DFT results

1. CoPdNiCs₂S₄ (C2/m): PBEsol total magnetic moment per atom 0.1 Bohr magnetons per atom
2. ZnCo₂V (I4/mmm): PBEsol total magnetic moment per atom 0.2 Bohr magnetons per atom
3. CaMn2As2 (P-3m1): HSE06 (remark: not the ground state) total magnetic moment per atom 2.0 Bohr magnetons per atom
4. MnO (Cmc21), -2% biaxial strain in the (001) plane: r²SCAN+rVV10 total magnetic moment per atom 0.0 Bohr magnetons per atom